Computed values

crystal, symmetry, case, functional, E_form [eV per atom]
tetragonal Bi1 Cl4 La3 O4, No. 99, -, r2SCAN+D3, -3.05
trigonal I1 Mn1 Ni1, No. 164, -, r2SCAN+rVV10, -0.25
triclinic F3 Li1 Mn1, No. 2, -, r2SCAN, -2.97
rhombohedral Bi1 Br6 Cs1, No. 148, -, r2SCAN+rVV10, -0.82
Zr4CrSi3, I4/mcm, -, r2SCAN, -0.74
ThNi3Pt2, Cmmm, -, r2SCAN, -0.68
hexagonal Be2 Sc1, No. 194, -, rev-vdW-DF2, -0.09
monoclinic Mg(OH)₂·H₂O, No. 9, -, r2SCAN, -1.53
rhombohedral Mn2 O8 Rb3, No. 166, -, r2SCAN, -1.73
monoclinic CsAgF₄ (caesium tetrafluoroargentate(III)), No. 12, -, r2SCAN, -1.89
Mn3Ni2PdAs3, Imm2, -, r2SCAN, -0.40
hexagonal B1 Ce1 Pt2, No. 180, -, PBE, -0.86
orthorhombic Cu1 Fe1 O4 Si1, No. 43, -, r2SCAN+rVV10, -1.89
KMgBr3, Pnma, -, PBE, -1.61
trigonal Na1 Se1 Te1 Y1, No. 156, -, r2SCAN+rVV10, -1.76
tetragonal MgGa₂S₄ (magnesium gallium sulfide), No. 82, -, vdW-DF3-opt2, -0.95
tetragonal Cu10 Gd5 Ge3 Si7, No. 107, -, r2SCAN+rVV10, -0.61
orthorhombic K3 Se4 V1, No. 36, without spin polarization, PBE, -1.05
BiFeO3, Cc, -, r2SCAN, -1.48
NaTcF5, C2/c, -, r2SCAN, -2.63
cubic Fe1 Na1 O3, No. 221, -, r2SCAN, -1.34
rhombohedral Ba1 Cl1 N1 Sr1, No. 166, -, r2SCAN+rVV10, -1.70
Li10Mn2O7, P-1, -, PBE, -1.72
triclinic Mn7 O12 Th1, No. 1, -, r2SCAN, -2.30